Computed values

Pt2RhSn in P4/mmm, tetragonal
functional: r2SCAN
formation energy: -0.4 eV per atom

Ba2CuAu3Sn4 in P-4m2, tetragonal
functional: r2SCAN
nearest neighbours (Au–Sn): 2.74 Å
nearest neighbours (Cu–Sn): 2.74 Å
nearest neighbours (Ba–Cu): 3.62 Å